Computed values

Formula & Symmetry & System & Functional & Remark & Result \\
\hline
3C-SiC & F-43m & Hf on Si's site, neutral & PBEsol (partly with r2SCAN force constants) + T-matrix and Boltzmann transport & the same calculation in r2SCAN missed its lab check; from a small supercell, whose images affect the defect strongly & lattice thermal conductivity at 300 K (1e17 defects/cm³) 477 W/(m K); lattice thermal conductivity at 300 K (1e18 defects/cm³) 444 W/(m K); lattice thermal conductivity at 300 K (1e19 defects/cm³) 340 W/(m K); lattice thermal conductivity at 300 K (1e20 defects/cm³) 157 W/(m K) \\
corundum (Al$_2$O$_3$) & - & manganese-on-aluminum substitution (Mn$_\text{Al}$), defect density 1e20 cm-3, +1 charge state, 3 unpaired spins, electron-phonon scattering not included & HSE06 (partly with r2SCAN force constants) + T-matrix and Boltzmann transport & the same calculation in r2SCAN missed its lab check on dopants that give free carriers; the defect's scattering is probably a little low; leaves out scattering by the defect's spin or reorientation & lattice thermal conductivity at 300 K (perpendicular to c) 33.9 W/(m K); lattice thermal conductivity at 300 K (along c) 35.5 W/(m K) \\